Simulation summary

AlCoRuNb (space group P4mm), neutral Al monovacancy (site 2 of 3), calculated in a cell of 48 atoms; DFT (PBEsol) (remark: not the ground state); average DOS within approximately ±0.4 eV of the Fermi level 0.677 states/eV per atom; spin polarization near EF 1.64 %; highest spin moment of any atom 1.373 μB
Sc₄YMg (space group P4/mmm), Hf atom occupying an Y lattice site, substituted fraction x = 1/4; hybrid DFT (HSE06); average DOS within approximately ±0.4 eV of the Fermi level 1.127 states/eV per atom
Ir₂Ru₃ (space group P-6m2), Mn atom occupying an Ir lattice site (site 2 of 2), with 25% manganese; AM05; average DOS within approximately ±0.4 eV of the Fermi level 0.917 states/eV per atom
orthorhombic Cu₃AsS₄, Pt atom occupying an As lattice site, substituted fraction x = 1/4; DFT (r2SCAN); average DOS within approximately ±0.4 eV of the Fermi level 0.278 states/eV per atom
TiHf₂Se₃Te₃ (space group P3m1), As atom occupying a Te lattice site (site 3 of 3), substituted fraction x = 1/12; DFT (LDA); average DOS within approximately ±0.4 eV of the Fermi level 0.275 states/eV per atom
Y₆C₃Se₂ (space group C2/m), neutral interstitial B, calculated in a cell of 33 atoms; DFT (LDA); average DOS within approximately ±0.4 eV of the Fermi level 0.447 states/eV per atom
ZrNi4P2 (space group P42/mnm); hybrid DFT (HSE06); average DOS within approximately ±0.4 eV of the Fermi level 0.498 states/eV per atom
TaMo3Se7Te (space group P3m1), neutral O interstitial, 36-atom cell; hybrid DFT (HSE06) (remark: doubtful: the cells may differ in a second way, such as a distortion that only some of them made, so their differences needn't come from the stated change); average DOS within approximately ±0.4 eV of the Fermi level 0.205 states/eV per atom
In₅PtZr (space group P4/mmm), neutral interstitial C, calculated in a cell of 28 atoms; DFT (r2SCAN); average DOS within approximately ±0.4 eV of the Fermi level 0.377 states/eV per atom
CsCl-type InPd; DFT (r2SCAN); average DOS within approximately ±0.4 eV of the Fermi level 0.325 states/eV per atom
GaCo₃Sc₂ (space group R-3m), Zr atom occupying a Sc lattice site, substituted fraction x = 1/8; PBEsol+SOC; average DOS within approximately ±0.4 eV of the Fermi level 1.213 states/eV per atom
Si₆CGe₅ (space group Pm), neutral native C interstitial, calculated in a cell of 24 atoms; DFT (PBEsol) (remark: doubtful: the average over energy may be far from the value at the Fermi level itself, and can even change the other way); average DOS within approximately ±0.4 eV of the Fermi level 0.116 states/eV per atom